gas-phase dissociative electron attachment e⁻ + MoO(OMe) → MoO + OCH3⁻ by ωB97M-V//ωB97X-D3(BJ) (remark: not checked against measurements) → 0 K thermochemical threshold energy 2.99 eV
Mo(110) with its terrace covered by 0.9 F per nm², etch step *MoO2 + *F → MoO2F(g) (the Mo is an adatom, and takes F from the terrace), cell area 1.12 nm² by RPBE//r2SCAN+rVV10 (remark: not checked against measurements) → activation energy E<sub>a</sub> 0.41 eV, reverse barrier height referenced to the adsorbed products 0.18 eV